Computed values

Task: estimate the r2SCAN meta-GGA result for rhombohedral Bi6IrO12 (R-3).
Answer: shear modulus 26 GPa and Young's modulus 71 GPa